Calculated properties

Task: estimate the optB88-vdW result for a neutral missing O atom (3-fold site) in AlLuO3 (Imma) (supercell size: 40 atoms, reference: pure elements) (remark: doubtful: it includes the strain energy of another functional's geometry).
Answer: E_form 7.13 eV

Q: What does PBEsol give for a neutral missing Zr atom in ordered Hf0.75Zr0.25P (P3m1) (supercell size: 32 atoms, reference: pure elements)?
A: The E_form is 4.19 eV.

Task: estimate the LDA result for the neutral O interstitial in WLi2F6 (P-31m) (supercell size: 27 atoms, reference: pure elements).
Answer: E_form -3.86 eV

Task: estimate the PET-OMat-S (machine-learned potential) result for a neutral Sc-on-Au antisite defect in AuPdSc2 (P4/mmm) (supercell size: 32 atoms, reference: pure elements).
Answer: E_form 2.05 eV